Calculated properties

When the Sc_Hf–Si_Hf center in monoclinic hafnium(IV) oxide (charge -2, spin 1/2, about C1 symmetry, nucleus: O with 1 Si at 1.68 Å and 2 Hf at 2.11 to 2.19 Å, 1.68 Å from the atom with the most spin) is calculated with r2SCAN on HSE06 geometries, the quadrupole coupling eQVzz/h of ¹⁷O is -3.10 MHz and the net spin on the atom (in its Voronoi cell) is 0.051 electrons.
We ran PBEsol on HSE06 geometries on the Zn_Al–V_O center in corundum (aluminum(III) oxide) (charge 0, spin 1/2, about C1 symmetry, nucleus: O with 3 Al at 1.80 to 1.94 Å and 1 Zn at 2.17 Å, 2.17 Å from the atom with the most spin) (remark: the sign means little, as η is near 1) and found that its quadrupole coupling eQVzz/h of ¹⁷O is 2.53 MHz.
We ran r2SCAN on HSE06 geometries on the Sn_La defect in A-lanthanum sesquioxide (charge -2, spin 1/2, about C1 symmetry, nucleus: O with 1 Sn at 2.31 Å and 3 La at 2.31 to 2.45 Å, 2.31 Å from the atom with the most spin, mean of 2 alike) (remark: this charge is never the stable one) and found that its quadrupole coupling eQVzz/h of ¹⁷O is -1.79 MHz and its net spin on the atom (in its Voronoi cell) is 0.079 electrons.
We ran HSE06 hybrid DFT on the N_O–Ti_Hf center in ordered Hf₀.₅Zr₀.₅O₂ (Pc) (polar orthorhombic phase, Hf and Zr in alternate (001) planes, charge 0, spin 1/2, on the O site with 2 Hf and 1 Zr at a mean 2.11 Å, about C1 symmetry, nucleus: O with 1 Hf at 2.05 Å, 1 Ti at 2.07 Å and 1 Zr at 2.16 Å, 2.62 Å from the atom with the most spin) (remark: this charge is never the stable one; the sign means little, as η is near 1) and found that its quadrupole coupling eQVzz/h of ¹⁷O is 1.73 MHz and its field-gradient asymmetry η is 0.93.
When the Cl_O–Mg_Zr center in monoclinic zirconium(IV) oxide (charge 0, spin 1/2, on the O site with 3 Zr at a mean 2.09 Å, about C1 symmetry, nucleus: O with 3 Zr at 2.06 to 2.17 Å, 2.56 Å from the atom with the most spin) is calculated with PBEsol on HSE06 geometries (remark: this charge is never the stable one; the sign means little, as η is near 1), the quadrupole coupling eQVzz/h of ¹⁷O is 1.31 MHz.
When the Hg_Ga defect in beta-gallium sesquioxide (C2/m) (charge +1, spin 1, on the Ga site with 6 O at a mean 2.00 Å, about Cs symmetry, nucleus: O with 3 Ga at 1.89 to 2.08 Å and 1 Hg at 2.20 Å, 2.2 Å from the atom with the most spin, mean of 2 alike) is calculated with r2SCAN on HSE06 geometries, the quadrupole coupling eQVzz/h of ¹⁷O is -3.02 MHz and the net spin on the atom (in its Voronoi cell) is 0.196 electrons.
When the Mn_Ti defect in rutile (titanium(IV) oxide) (charge -2, spin 5/2, about D2h symmetry, nucleus: O with 2 Ti at 1.85 to 1.88 Å and 1 Mn at 2.11 Å, 2.11 Å from the atom with the most spin, mean of 4 alike) is calculated with r2SCAN on HSE06 geometries, the quadrupole coupling eQVzz/h of ¹⁷O is 1.20 MHz and the net spin on the atom (in its Voronoi cell) is 0.037 electrons.